DFT results

- Si on Hf's site near the interface of monoclinic HfO2(001) on amorphous SiO2, 3.9 Å from interface 1 on the m-HfO<sub>2</sub> side, 7-fold O-coordinated site: HISS (remark: one site in one model; a metastable level in HSE06; includes a wider rearrangement of the stack; the same calculation in HSE06 missed its lab check) (+1/0) charge transition level above the VBM of monoclinic HfO<sub>2</sub> 1.92 eV